First-principles data

Sr$_2$CePaP$_4$ [P2/m]; r²SCAN+rVV10; net moment 0.12 μB/atom
C$_7$H$_{11}$NO$_8$Sr [P$\bar{1}$]; r²SCAN+rVV10; field gradient Vzz (Sr) -2.34 ×10²¹ V/m²; field gradient's asymmetry (Sr) 0.77; quadrupole coupling size (Sr) 17.3 MHz; highest NQR line (Sr) 2.73 MHz; field gradient Vzz (N) -8.52 ×10²¹ V/m²; field gradient's asymmetry (N) 0.23
LaScTeO6 [P-31c]; r²SCAN; electrons per atom (filled shells, Te 5s) 0.7; band centre from the valence band top (filled shells, Te 5s) -8.51 eV; electrons per atom (filled shells, Te 5p) 1.2; band centre from the valence band top (filled shells, Te 5p) -4.71 eV; electrons per atom (filled shells, O 2p) 4.9; band centre from the valence band top (filled shells, O 2p) -1.77 eV
SrYGa$_3$O$_7$ [Cmm2]; r²SCAN + spin-orbit coupling; valence spin splitting 0.00 meV; conduction spin splitting 0.00 meV
Pb$_6$SeS$_5$ [C2/m]; r²SCAN+rVV10; mean Bader basin volume (Pb) 24.6 Å³; mean Bader basin volume (Se) 31.3 Å³; mean Bader basin volume (S) 28.3 Å³
La$_2$MgIr$_2$ [P4/mbm]; r²SCAN; mean Bader charge (La) 1.38 e; mean Bader charge (Mg) 1.16 e; mean Bader charge (Ir) -1.96 e
Ca$_2$FeO$_4$ [I4/mmm]; r²SCAN+U; interband ε2 (0.5 eV) 4.1; interband ε2 (0.75 eV) 2.6; interband ε2 (1 eV) 2.2; interband ε2 (1.25 eV) 1.5; interband ε2 (1.5 eV) 0.92; interband ε2 (2 eV) 0.92
Y$_2$Ag$_5$Al$_5$ [Pmmm]; r²SCAN; volume 18.8 Å³/atom